DFT results

Ba3(VO)2(PO4)4 in P-1, Mn on V's site
functional: r²SCAN with HSE06 band edges
remark: further charges may be stable
ZPL (h⁺ capture at q = -1): 1.87 eV

Ba2SnS3F2 in Pnma, holes
functional: HSE06 with spin–orbit coupling
absolute Seebeck coefficient S(T = 300 K) at doping level N = 1e+18 cm⁻³: 592 uV/K
absolute Seebeck coefficient S(T = 300 K) at doping level N = 1e+19 cm⁻³: 396 uV/K
absolute Seebeck coefficient S(T = 300 K) at doping level N = 1e+20 cm⁻³: 215 uV/K
absolute Seebeck coefficient S(T = 300 K) at doping level N = 1e+21 cm⁻³: 78 uV/K

anti-Ruddlesden-Popper Sr4Sb2O in I4/mmm
functional: HSE06 with spin–orbit coupling
intrinsic thermopower at 600 K with a scattering rate proportional to the density of states: -875 uV/K

W2Co21B6 in Fm-3m
functional: r2SCAN
real permittivity ε′ at 633 nm: -0.97

AgCrSe2 in R3m
functional: r²SCAN with spin–orbit coupling
μ_orb of Cr (spins ∥ c): 0.003 μ_B
Cr orbital magnetic moment (spin quantization axis along a): -0.007 μ_B

SrBi2O6 in P63/mcm, holes
functional: HSE06 with spin–orbit coupling
absolute Seebeck coefficient S(T = 900 K) at doping level N = 1e+18 cm⁻³: 799 uV/K
absolute Seebeck coefficient S(T = 900 K) at doping level N = 1e+19 cm⁻³: 600 uV/K
absolute Seebeck coefficient S(T = 900 K) at doping level N = 1e+20 cm⁻³: 403 uV/K
absolute Seebeck coefficient S(T = 900 K) at doping level N = 1e+21 cm⁻³: 212 uV/K

SnO in Pca21
functional: r²SCAN with spin–orbit coupling
intrinsic Seebeck coefficient along the b axis at 900 K: -29 uV/K

RhPdPtSb in P4/nmm
functional: r2SCAN
Vzz(Pt): 10.9 ×10²¹ V/m²
asymmetry parameter η of the Pt EFG tensor: 0.00